1. a-Ga-Zn-O (cation ratio Ga:Zn = 1:2), Zn atom (bonded to 4 O; 3.38 Å from the defect) at an O vacancy (charge +2; the missing O was bonded to 1 Ga and 2 Zn; nearest metals Zn at 2.0 Å, Ga at 2.0 Å, Zn at 2.2 Å, Ga at 3.2 Å and Zn at 3.2 Å): HSE06 on r2SCAN geometries (remark: such values missed their lab check; a learned potential made the glass; includes a lasting rearrangement of the glass) C_Q (e²qQ/h) of ⁶⁷Zn 20.1 MHz
2. a-In-Zn-O (cation ratio In:Zn = 1:5), Zn atom (bonded to 4 O at 1.95 to 2.00 Å), quenched structure 5, no defects: r2SCAN with semicore states (remark: such values missed their lab check; a learned potential made the glass) C_Q (e²qQ/h) of ⁶⁷Zn 15.7 MHz